First-principles data

clean GaN(10-10) slab, Si atom (bonded to 3 Cl and Si, and to N of the surface) of intact adsorbed Si2Cl6, areal coverage of 1.01 per square nanometer by r2SCAN on r2SCAN+rVV10 geometries (remark: partly dissociated, with a bond stretched by over 18%; at best metastable, as a reacted form is lower) → net Bader charge of the silicon atom in the ground state 2.62 e, atoms-in-molecules (AIM) charge on Si with the core vacancy present and its charge counted 1.62 e, ΔN_Bader of the adsorbate (core-hole state minus ground state, overestimates charge transfer) 0.44
pristine β-Si3N4(0001), Si atom (bonded to 4 O, and to N of the surface) of intact adsorbed Si(OEt)4, areal coverage of 0.67 per square nanometer by r2SCAN on r2SCAN+rVV10 geometries (remark: the surface is metastable, as it has a lower form; partly dissociated, with a bond stretched by over 18%) → net Bader charge of the silicon atom in the ground state 3.17 e, atoms-in-molecules (AIM) charge on Si with the core vacancy present and its charge counted 3.21 e, ΔN_Bader of the adsorbate (core-hole state minus ground state, overestimates charge transfer) 0.39
W [Pm-3n], Si migration by the interstitial mechanism by r²SCAN → Bader charge of Si in the lowest-energy configuration 0.00 e, magnetic moment of the silicon atom in the minimum-energy configuration 0 Bohr magnetons, relaxation volume in the lowest-energy state 17.2 Å^3, nearest silicon-tungsten separation in the lowest-energy state 2.19 Å
Si atom inserted into amorphous ZrB2, seeded in the largest open-volume sites and relaxed, site-averaged by r²SCAN (remark: a learned potential made the glass) → Bader charge of Si at its equilibrium site 0.29 e, volume assigned to silicon at rest by Bader partitioning of the charge density 13.0 Å^3, m_Si at the local minimum 0 Bohr magnetons, shortest Si–X distance (X = any atom), relaxed geometry 2.07 Å
chlorine-passivated Si0.5Ge0.5(100)-2×1 surface (one Cl on each dimer atom), surface Si atom (bonded to Si and 2 Ge, and to C of the adsorbate; 2.0 Å below the adsorbate-free surface's top heavy atom) beside reacted AlMe2Cl (split into CH3AlCl2 (with Cl from the slab, on Cl) and CH3 (on Si)), areal coverage of 0.82 per square nanometer by r2SCAN on r2SCAN+rVV10 geometries (remark: one random arrangement of the alloy; other products may be lower) → net Bader charge of the silicon atom in the ground state 1.10 e, atoms-in-molecules (AIM) charge on Si with the core vacancy present and its charge counted -0.20 e
4H-carborundum [P63mc], B at the Si position adjacent to As at the Si position, 4H, 0 charge state, two Si sites coordinated by 4 C (1.88–1.89 Å) and by 4 C (1.89–1.90 Å) respectively by r²SCAN → avg. Bader charge (2 Si sites, 3.4 Å from defect center) 2.71 e, avg. Bader charge (2 Si sites, 4.0 Å from defect center) 2.71 e, avg. Bader charge (2 Si sites, 4.4 Å from defect center) 2.73 e, C Bader charge (one atom, 4.5 Å from the defect center) -2.73 e
pristine platinum (111) substrate, Si atom (in C6H14NSi; bonded to N, and to 3 Pt of the surface) of reacted SiH3(NiPr2) (split into C6H14NSi (on Pt) and 3 × H (on Pt)), areal coverage of 0.94 per square nanometer by r2SCAN on r2SCAN+rVV10 geometries (remark: other products may be lower) → net Bader charge of the silicon atom in the ground state 2.28 e, atoms-in-molecules (AIM) charge on Si with the core vacancy present and its charge counted 1.22 e, ΔN_Bader of the adsorbate (core-hole state minus ground state, overestimates charge transfer) 1.88
rhombohedral lanthanum aluminium oxide [R-3c], H interstitial adjacent to Si at the Al position, charge 0, atom: Si with 6 O at 1.72 to 1.84 Å, part of the defect by r²SCAN → net Bader charge on Si in the ground state 3.22 e
amorphous SiO2 with 4.1 F per nm², surface Si atom (bonded to 4 O, and to N of the adsorbate; 1.2 Å below the adsorbate-free surface's top heavy atom) beside intact adsorbed Hf(NEt2)4, coverage 0.69 per nm² by r2SCAN on r2SCAN+rVV10 geometries (remark: one small patch, and a learned potential made the glass; the surface is metastable, as it has a lower form) → net Bader charge of the silicon atom in the ground state 3.20 e, atoms-in-molecules (AIM) charge on Si with the core vacancy present and its charge counted 3.24 e
HfSiO4 [I41/amd], N on O's site next to Si on Hf's site, charge +3 by r²SCAN → Si Bader charge (one atom, 1.4 Å from the defect center) 3.17 e, O Bader charge (one atom, 1.9 Å from the defect center) -1.03 e, O Bader charge (one atom, 2.1 Å from the defect center) -1.05 e, O Bader charge (one atom, 2.2 Å from the defect center) -1.58 e, O Bader charge (one atom, 2.3 Å from the defect center) -1.59 e, O Bader charge (one atom, 2.6 Å from the defect center) -1.47 e
bare NiSi(010), in the setting Pnma, whose b is the shortest axis, surface Si atom (bonded to 4 Ni and Si, and to N of the adsorbate; 0.1 Å above the adsorbate-free surface's top heavy atom) beside intact adsorbed SiH2(NEt2)2, coverage 0.44 per nm² by r2SCAN on r2SCAN+rVV10 geometries (remark: the thin slab distorts; the surface is metastable, as it has a lower form) → net Bader charge of the silicon atom in the ground state 0.80 e, atoms-in-molecules (AIM) charge on Si with the core vacancy present and its charge counted 0.04 e
BN [F-43m], O on N's site next to Si on B's site, charge 0, atom: Si with 1 O at 1.68 Å, 3 N at 1.73 to 1.91 Å and 1 B at 2.05 Å, part of the defect by r²SCAN → net Bader charge on Si in the ground state 2.90 e
indium monophosphide, Si at the In position adjacent to O at the P position, charge 0, atom: Si with 1 O at 1.62 Å and 3 P at 2.28 to 2.37 Å, part of the defect by r²SCAN → net Bader charge on Si in the ground state 2.30 e
monoclinic zirconium(IV) oxide, O vacancy defect adjacent to Si at the Zr position, charge 0, on the O site with 3 Zr at 2.05 to 2.16 Å, atom: Si with 3 O at 1.69 to 1.80 Å, part of the defect by r²SCAN → net Bader charge on Si in the ground state 1.87 e
Ta5N6 [P63/mcm], Si at the N position by r²SCAN → Si Bader charge 0.53 e, Si site moment, m(Si) 0 Bohr magnetons, V_rel 6.5 Å^3, shortest Si-N interatomic distance 1.73 Å
bare CoSi2(111), ending in a Si-Co-Si trilayer, surface Si atom (bonded to 3 Co, and to N of the adsorbate; 0.1 Å above the adsorbate-free surface's top heavy atom) beside intact adsorbed SiH3(NMe2), coverage 0.91 per nm² by r2SCAN on r2SCAN+rVV10 geometries (remark: at best metastable, as a reacted form is lower) → net Bader charge of the silicon atom in the ground state 0.84 e, atoms-in-molecules (AIM) charge on Si with the core vacancy present and its charge counted 0.00 e
Si(100)-(2×1) with the dangling bond of every dimer atom saturated by one H, surface Si atom (bonded to 3 Si, and to Co of the adsorbate; level with the adsorbate-free surface's top heavy atom) beside the adsorbed product of the step Si-H* + CoCp(CO)2 → Si-Co(CO)2* + CpH, areal coverage of 0.85 per square nanometer by r2SCAN on r2SCAN+rVV10 geometries (remark: the product may have lower forms) → net Bader charge of the silicon atom in the ground state 0.21 e, atoms-in-molecules (AIM) charge on Si with the core vacancy present and its charge counted -1.02 e
bare TiN(100), Si atom (in Cl3Si; bonded to 3 Cl, and to Ti of the surface) of the adsorbed product of the step SiCl3* → SiCl2* + Cl* (earlier: Si2Cl6 dissociates at its bond to SiCl3; SiCl3 = trichlorosilyl), coverage 0.86 per nm² by r2SCAN on r2SCAN+rVV10 geometries (remark: the program warned about the relaxation's electronic state; the product may have lower forms) → net Bader charge of the silicon atom in the ground state 1.59 e, atoms-in-molecules (AIM) charge on Si with the core vacancy present and its charge counted 1.10 e, ΔN_Bader of the adsorbate (core-hole state minus ground state, overestimates charge transfer) 0.79
titanium diboride [P6/mmm], additional atom of silicon, on a B site, having kicked out the B atom by r²SCAN → Si Bader charge 1.53 e, Si site moment, m(Si) 0 Bohr magnetons, V_rel 18.2 Å^3, shortest Si-B interatomic distance 1.90 Å, shortest Si-Ti interatomic distance 2.42 Å
bare C54-phase TiSi2(001), surface Si atom (bonded to Si and 4 Ti, and to In of the adsorbate; level with the adsorbate-free surface's top heavy atom) beside reacted InCl3 (split into In (on Si) and 3 × Cl (on Ti)), areal coverage of 0.64 per square nanometer by r2SCAN on r2SCAN+rVV10 geometries (remark: the thin slab distorts; the surface is metastable, as it has a lower form; other products may be lower) → net Bader charge of the silicon atom in the ground state -0.64 e, atoms-in-molecules (AIM) charge on Si with the core vacancy present and its charge counted -1.09 e
pristine β-Ga2O3(010), Si atom (in C3H9Si; bonded to 3 C, and to O of the surface) of reacted SiMe3Cl (split into C3H9Si (on O) and Cl (on Ga)), areal coverage of 0.73 per square nanometer by r2SCAN on r2SCAN+rVV10 geometries (remark: the surface is metastable, as it has a lower form; other products may be lower) → net Bader charge of the silicon atom in the ground state 2.88 e, atoms-in-molecules (AIM) charge on Si with the core vacancy present and its charge counted 2.16 e, ΔN_Bader of the adsorbate (core-hole state minus ground state, overestimates charge transfer) 0.26